Calculated properties

[r²SCAN] 4H-ZnS [P63mc], +3% equibiaxial strain in (0001): effective mass of electrons = 0.19 m_e; vs experiment: unstrained ZnS (hexagonal (C6v)): electron mass 0.28 m_e (single crystal)
[GLLB-SC] In2GaAlS6 [P-6m2], at 3 GPa: effective mass of electrons = 0.21 m_e
[PBEsol] Ba3ZrTi2O9 [P4mm]: effective mass of electrons = 0.64 m_e
[PBEsol] La3ScAl2O9 [Cmmm]: effective mass of electrons = 0.55 m_e